Computed values

crystal & space group & system & functional & remark & result \\
\hline
Nb1 Ni1 & Pmma, orthorhombic & - & PET-OMat-S (machine-learned potential) & without LO-TO splitting & highest Γ-point phonon frequency 249 1/cm \\
F2 Fe2 O1 Pb2 S2 & I4/mmm, tetragonal & at a pressure of 2 GPa & r2SCAN meta-GGA & doubtful: the run may have ended in a false, metastable or unconverged electronic or spin state & lowest zone-center optical phonon frequency (negative if imaginary) 46.93 1/cm \\
trigonal Li$_{2}$ZrF$_{6}$ & - & - & SevenNet-l3i5 (machine-learned potential) & - & E$_{form}$ -3.43 eV atom⁻¹ \\
S1 Sc2 Si1 & R$\bar{3}$m, rhombohedral & - & RPA@r2SCAN & - & E$_{form}$ -1.38 eV atom⁻¹ \\
Mo1 Nb1 S3 Se1 & P3m1, trigonal & uniaxial strain ∥ [11$\bar{2}$0]: +1.5% & rVV10 & - & lowest zone-center optical phonon frequency (negative if imaginary) 22.62 1/cm \\
H1 N2 Sr2 & C2/c, monoclinic & - & DFT (PBEsol) & - & average DOS within approximately ±0.2 eV of the Fermi level 0.372 states/eV per atom; modulus of rigidity (Hill average) 21.29 GPa; Young's modulus (Voigt–Reuss–Hill average) 54.56 GPa; VRH Poisson's ratio 0.281; aggregate compressional wave velocity V$_{P}$ 4.242 km/s; transverse elastic wave velocity in the polycrystal 2.341 km/s \\
Cu4 Zn5 & I4/mmm, tetragonal & at a pressure of 12 GPa & r2SCAN meta-GGA & - & lowest zone-center optical phonon frequency (negative if imaginary) 119.3 1/cm \\
Co1 Si1 V1 & F$\bar{4}$3m, cubic & - & DFT-LDA & - & electron effective mass m* 0.31 mₑ \\
In1 Li1 Rh2 & Fm$\bar{3}$m, cubic & - & r2SCAN meta-GGA & - & lattice parameter a 6.180 Å; crystal density 9.217 g cm⁻³; average nearest-neighbor distance 2.676 Å \\
Hg1 Mg1 Te2 & Pmn2$_{1}$, orthorhombic & at a pressure of 1 GPa & DFT (PBEsol) & without LO-TO splitting & highest Γ-point phonon frequency 269 1/cm \\
Ge2 Sn3 & R3m, rhombohedral & - & DFT-LDA & - & volume 28.4 Å^3/atom \\
CaMoO4 & P21/c & - & PET-OMat-S (machine-learned potential) & - & lowest zone-center optical phonon frequency (negative if imaginary) 11.54 1/cm \\